MgCuZn [I4mm] / rSCAN / calculated band gap: 0.00 eV
AuNi2Sr2 [No. 71] / GGA-PBEsol / volume: 21.0 Å³ per atom